| Crystal | Symmetry | System | Functional | Result |
|---|---|---|---|---|
| Nb3V2Si3 | P63/mcm | - | r²SCAN | magnitude of the V quadrupole coupling constant 5.37 MHz; highest pure quadrupole resonance frequency of vanadium 1.15 MHz; electric field gradient V<sub>zz</sub> at Si 3.47 ×10²¹ V/m²; EFG asymmetry (Si) 0.30 |
| Mg7Zn2Ga2 | C2/m | - | r²SCAN | volume 19.5 Å3/atom |
| TiIr3Zn2 | Cmmm | 193Ir Mössbauer spectrum | r²SCAN | ⟨δ⟩ relative to Ir metal -0.31 mm/s |
| La<sub>2</sub>UO<sub>6</sub> | Immm | - | r²SCAN | distance to the convex hull 0.0 meV atom⁻¹; crystal binding energy relative to isolated atoms 7.05 eV/atom; crystallographic density D<sub>x</sub> 7.98 g/cm³; ΔH<sub>f</sub> (incl. SOC) -3.698 eV/atom |
| Ca<sub>3</sub>Au<sub>2</sub>Al<sub>9</sub> | Immm | - | r²SCAN | volume 19.9 Å3/atom |
| Ag<sub>3</sub>InZrTe<sub>4</sub> | P-43m | - | r2SCAN+rVV10 | dE_g/dP -156 meV/GPa; calculated V(dE_g/dV) 4.93 eV; calculated V(∂E<sub>g</sub>^dir/∂V) 4.86 eV; modulus of hydrostatic compression 31.6 GPa |
| ZrTa<sub>2</sub>B<sub>6</sub> | P6/mmm | - | r²SCAN | ε<sub>1</sub> at 633 nm -11; imaginary permittivity ε″ at 633 nm 15 |
| La2CuZn2 | C2/m | - | r²SCAN | ε<sub>1</sub> at 633 nm -8.6; imaginary permittivity ε″ at 633 nm 20 |
| Sc<sub>5</sub>Pt<sub>6</sub>Al | Immm | - | r²SCAN | worst-axis resistivity scaling figure of merit ρ<sub>0</sub> × λ 13.1 ×10⁻¹⁶ Ω m² |
| YZnGe | P6<sub>3</sub>/mmc | - | r²SCAN | bulk modulus B<sub>0</sub> 85 GPa |
| HfZr<sub>2</sub>Al<sub>2</sub> | P4/mbm | - | r²SCAN | volume 20.2 Å3/atom |
| YPdPtSn | F-43m | - | r²SCAN | 5s-projected electron count per Sn site in the occupied bands 1.4; centre of gravity of the occupied Sn 5s states with respect to the Fermi energy -8.03 eV; 5p-projected electron count per Sn site in the occupied bands 2.8; centre of gravity of the occupied Sn 5p states with respect to the Fermi energy -3.51 eV |
| Hf<sub>6</sub>CoBi<sub>2</sub> | P-62m | - | r²SCAN | λ<sub>dip</sub> (reflectance) 390 nm; reflectance R(λ<sub>dip</sub>) 43 % |
| Y3CuTe2 | C2/m | - | r2SCAN+rVV10 | ε<sub>2</sub> at 0.5 eV excluding the intraband (Drude) term 53; ε<sub>2</sub> at 0.75 eV excluding the intraband (Drude) term 31; ε<sub>2</sub> at 1 eV excluding the intraband (Drude) term 22; ε<sub>2</sub> at 1.25 eV excluding the intraband (Drude) term 13; ε<sub>2</sub> at 1.5 eV excluding the intraband (Drude) term 7.9; ε<sub>2</sub> at 2 eV excluding the intraband (Drude) term 5.6 |
| AgAuSn | R-3m | 119Sn Mössbauer spectroscopy | r²SCAN | isomeric shift of Sn referred to CaSnO<sub>3</sub> or SnO<sub>2</sub> 2.46 mm/s; quadrupole splitting (QS) at the Sn site 0.04 mm/s |
| LaB<sub>2</sub>O<sub>4</sub>F | Pbca | - | r²SCAN | formation energy -3.22 eV/atom |
| Zn<sub>2</sub>(SeO<sub>4</sub>)(TeO<sub>3</sub>) | P2<sub>1</sub> | - | r²SCAN | single-crystal elastic constant C46 -2.7 GPa |
| Y<sub>6</sub>Fe<sub>2</sub>Au | Immm | - | r²SCAN | 4d-projected electron count per Y site in the occupied bands 2.1; centre of gravity of the occupied Y 4d states with respect to the Fermi energy -1.38 eV; 3d-projected electron count per Fe site in the occupied bands 6.8; centre of gravity of the occupied Fe 3d states with respect to the Fermi energy -2.21 eV; 5d-projected electron count per Au site in the occupied bands 9.5; centre of gravity of the occupied Au 5d states with respect to the Fermi energy -4.80 eV |
| La<sub>3</sub>TiSb<sub>5</sub> | P6<sub>3</sub>/mcm | - | r2SCAN+rVV10 | formation energy -1.19 eV/atom |
| ZrTiRh | Imma | - | r²SCAN | ε<sub>1</sub> at 633 nm -0.09; imaginary permittivity ε″ at 633 nm 26 |
| NiRuIr4 | Pmmm | - | r²SCAN | 3d-projected electron count per Ni site in the occupied bands 8.8; centre of gravity of the occupied Ni 3d states with respect to the Fermi energy -2.02 eV; 4d-projected electron count per Ru site in the occupied bands 7.2; centre of gravity of the occupied Ru 4d states with respect to the Fermi energy -3.26 eV; 5d-projected electron count per Ir site in the occupied bands 7.8; centre of gravity of the occupied Ir 5d states with respect to the Fermi energy -3.97 eV |
| TlPu3Br8 | R-3m | - | r2SCAN+U | 6s-projected electron count per Tl site in the occupied bands 2.0; centre of gravity of the occupied Tl 6s states with respect to the Fermi energy -6.15 eV; 6p-projected electron count per Tl site in the occupied bands 0.7; 6d-projected electron count per Pu site in the occupied bands 1.4; 5f-projected electron count per Pu site in the occupied bands 5.7; centre of gravity of the occupied Pu 5f states with respect to the Fermi energy -1.07 eV |
| YFe<sub>4</sub>P<sub>2</sub> | P4<sub>2</sub>/mnm | - | r²SCAN | electric field gradient V<sub>zz</sub> at Y 2.49 ×10²¹ V/m²; EFG asymmetry (Y) 0.07; electric field gradient V<sub>zz</sub> at Fe -1.22 ×10²¹ V/m²; EFG asymmetry (Fe) 0.92; electric field gradient V<sub>zz</sub> at P 1.53 ×10²¹ V/m²; EFG asymmetry (P) 0.94 |
| Sr8Ag2Zn | Cm | - | r²SCAN | plasma energy 1.67 eV; r.m.s. Fermi speed 2.51 ×10⁵ m/s; bulk resistivity × electron mean free path 49.3 ×10⁻¹⁶ Ω m²; plasma frequency along the direction where it is lowest 1.40 eV; largest principal value of ω<sub>p</sub> 1.79 eV; resistivity × MFP along the best axis 42.2 ×10⁻¹⁶ Ω m² |
| Y<sub>6</sub>CoTe<sub>2</sub> | Amm2 | - | r2SCAN+rVV10 | volume 26.6 Å3/atom |
| Y<sub>3</sub>Ni<sub>2</sub>B<sub>2</sub>N<sub>3</sub> | I4/mmm | - | r²SCAN | formation energy -1.36 eV/atom |
| TaFeGa | Imma | - | r²SCAN | ε<sub>2</sub> at 0.5 eV excluding the intraband (Drude) term 61; ε<sub>2</sub> at 0.75 eV excluding the intraband (Drude) term 44; ε<sub>2</sub> at 1 eV excluding the intraband (Drude) term 35; ε<sub>2</sub> at 1.25 eV excluding the intraband (Drude) term 30; ε<sub>2</sub> at 1.5 eV excluding the intraband (Drude) term 26; ε<sub>2</sub> at 2 eV excluding the intraband (Drude) term 21 |
| DyRu2P2 | I4/mmm | - | r²SCAN | absorption cross section per unit volume of a small sphere in water from 400 to 700 nm 16 μm²/μm³; absorption cross section per unit volume of a small sphere in water from 700 to 1350 nm 5.8 μm²/μm³ |
| CrVF<sub>5</sub> | C2/c | - | r2SCAN+U | bulk modulus B<sub>0</sub> 84 GPa |
| L12 Zr<sub>3</sub>In | - | - | r²SCAN | electric field gradient V<sub>zz</sub> at Zr -1.96 ×10²¹ V/m²; EFG asymmetry (Zr) 0.00; magnitude of the Zr quadrupole coupling constant 8.32 MHz; highest pure quadrupole resonance frequency of zirconium 2.50 MHz; electric field gradient V<sub>zz</sub> at In 0.00 ×10²¹ V/m² |
| NiSnBi | R-3m | - | r2SCAN+rVV10 | worst-axis resistivity scaling figure of merit ρ<sub>0</sub> × λ 23.2 ×10⁻¹⁶ Ω m² |
| Sc2BiP | P63/mmc | - | r²SCAN | bulk modulus B<sub>0</sub> 80 GPa |